Within rev-vdW-DF2, *CH3CH(CH2)CH3 → *CH3C(CH2)CH3 + *H on the Al/Ru-terminated RuAl(110) facet (remark: this method missed its lab check) is found to have an activation energy (E_a) relative to the adsorbed reactant state of 0.09 eV. the reaction CH3OH* → CH2OH* + H* on Ir(211) precovered with 9.1 CO per nm² (1.09 nm² cell) was studied in r2SCAN+rVV10//rev-vdW-DF2 (remark: the same calculation in rev-vdW-DF2 missed its lab check on clean surfaces' barriers), where its activation energy (E_a) relative to the adsorbed reactant state equals 0.88 eV, its energy of the activated complex relative to the reactant in the gas phase equals 0.02 eV and its TS energy shift, covered minus clean surface, gas-referenced equals 0.74 eV. CH3CH2I* → CH3CHI* + H* on Cp-precovered Rh(111) (1.9 Cp/nm²) (1.57 nm² cell) was studied in RPBE//rev-vdW-DF2 (remark: only an estimate, as no saddle converged; a reactant or product has no intact minimum; further bonds break past the saddle; the reactant is unbound in this method, so this means little), where its activation energy (E_a) relative to the adsorbed reactant state equals 0.66 eV. the reaction MoH2Cp2* → MoH2(Cp)* + (Cp)* on Si-terminated tetragonal MoSi2(112) precovered with 19.4 Mo per nm² (1.65 nm² cell) was studied in optB88-vdW//rev-vdW-DF2 (remark: the same calculation in rev-vdW-DF2 missed its lab check on clean surfaces' barriers; an adsorbate's ring lies on the surface, and has nearly left its metal; an adsorbed state may be short-lived; the surface itself rearranges; DFT didn't follow the whole path), where its activation energy (E_a) relative to the adsorbed reactant state equals 0.49 eV. the reaction AlCpCl* → AlCl* + (Cp)* on Al-terminated Ni2Al3(10-11) was studied in optB88-vdW//rev-vdW-DF2 (remark: the same calculation in rev-vdW-DF2 missed its lab check; the saddle has no imaginary mode on a rigid slab), where its activation energy (E_a) relative to the adsorbed reactant state equals 0.52 eV. CH3CH(CH3)OH* → CH3CH(CH3)O* + H* on Ru(0001) precovered with 2.9 PF3/nm² (1.02 nm² cell) was studied in optB88-vdW//rev-vdW-DF2 (remark: the same calculation in rev-vdW-DF2 missed its lab check on clean surfaces' barriers), where its activation energy (E_a) relative to the adsorbed reactant state equals 0.84 eV and its TS energy shift, covered minus clean surface, gas-referenced equals -0.16 eV. Within rev-vdW-DF2, the reaction (CH3)3CNH2* → CH3C(CH2)(CH3)NH2* + H* on Mo(110) precovered with 2.9 (CH3)3CN per nm² (1.75 nm² cell) (remark: this method missed its lab check on clean surfaces' barriers) is found to have an activation energy (E_a) relative to the adsorbed reactant state of 0.79 eV and an energy of the activated complex relative to the reactant in the gas phase of 0.37 eV. the reaction Hf(N(CH3)2)(NH2)(Cp)* → Hf(N(CH3)2)(Cp)* + NH2* on Hf/N-terminated HfN(100) was studied in rev-vdW-DF2 (remark: this method missed its lab check), where its activation energy (E_a) relative to the adsorbed reactant state equals 1.12 eV. Within optB88-vdW//rev-vdW-DF2, the reaction Ta((CH3)3CN)(HN(CH3)2)(N(CH3)2)(NH)* → Ta((CH3)3CN)(N(CH3)2)(NH)* + HN(CH3)2* on N-terminated ε-TaN(10-11) (remark: the same calculation in rev-vdW-DF2 missed its lab check; only an estimate, as no saddle converged) is found to have an activation energy (E_a) relative to the adsorbed reactant state of 0.71 eV. Within RPBE//rev-vdW-DF2, the reaction Ni(iPr-dad)2* → Ni(CH3CH(CH3)NCHCHNC(CH3)CH3)(iPr-dad)* + H* on Al/Ni-terminated NiAl(110) precovered with 7.3 CH3 per nm² (1.64 nm² cell, iPr-dad: 1,4-diisopropyl-1,4-diazabutadiene) (remark: the barrier may be too high, as the path starts above the reactants' lowest state; the reactant is unbound in this method, so this means little) is found to have an activation energy (E_a) relative to the adsorbed reactant state of 2.51 eV. Within r2SCAN+rVV10//rev-vdW-DF2, the reaction Al(acac)(CH3)2* → Al(CH3)2* + acac* on Al/Cu-terminated θ-CuAl2(101) (acac: acetylacetonate) (remark: the same calculation in rev-vdW-DF2 missed its lab check; the barrier may be far too high, as the path may not begin at the reactant's lowest pose; DFT didn't follow the whole path) is found to have an activation energy (E_a) relative to the adsorbed reactant state of 0.79 eV and an energy of the activated complex relative to the reactant in the gas phase of -0.53 eV. *PF3 → *PF2 + *F on the Co/Si-terminated CoSi2(110) facet was studied in optB88-vdW//rev-vdW-DF2 (remark: the same calculation in rev-vdW-DF2 missed its lab check), where its activation energy (E_a) relative to the adsorbed reactant state equals 0.89 eV and its energy of the activated complex relative to the reactant in the gas phase equals -0.58 eV. Me-amd elimination, SiI2N(C(CH3)(NCH3))(CH3)* → Me-amd* + SiI2*, on Ni/Si-terminated NiSi(010) (b < a < c axis convention) (Me-amd: N,N'-dimethylacetamidinate) was studied in RPBE//rev-vdW-DF2, where its activation energy (E_a) relative to the adsorbed reactant state equals 0.98 eV. loss of one Cl atom from adsorbed SiCl2I2 to the surface, forming SiClI2* and Cl*, on Si-terminated Mo5Si3(110) was studied in optB88-vdW//rev-vdW-DF2 (remark: the same calculation in rev-vdW-DF2 missed its lab check; DFT didn't follow the whole path), where its activation energy (E_a) relative to the adsorbed reactant state equals 0.02 eV and its energy of the activated complex relative to the reactant in the gas phase equals -0.81 eV. the reaction Al(N(CH3)2)Cl* → Al(N(CH3)2)* + Cl* on Al/Cu-terminated η2-CuAl(001) (axes b < c < a) was studied in rev-vdW-DF2 (remark: this method missed its lab check), where its activation energy (E_a) relative to the adsorbed reactant state equals 0.65 eV. Within rev-vdW-DF2, the decomposition of CH2* to CH* and H* on the Sc/Si-terminated (010) surface of ScSi indexed with c < a < b (remark: this method missed its lab check) is found to have an activation energy (E_a) relative to the adsorbed reactant state of 0.93 eV. Within rev-vdW-DF2, the H-transfer step from adsorbed CH2C(O)CCHCHC to the Pt(111) surface, CH2C(O)CCHCHC* → CHC(O)CCHCHC* + H* (remark: this method missed its lab check) is found to have an activation energy (E_a) relative to the adsorbed reactant state of 0.66 eV.